Computed values

## SrCuO₂ [Cmcm, no. 63], under biaxial strain of -1.5% in the (001) plane
PBEsol results
average DOS within approximately ±0.2 eV of the Fermi level: 0.174 states/eV per atom

## ordered Hf₀.₄Zr₀.₂Ti₀.₄N [I4/mmm, no. 139], under biaxial strain of +1.5% in the (001) plane
SCAN results
average DOS within approximately ±0.2 eV of the Fermi level: 0.406 states/eV per atom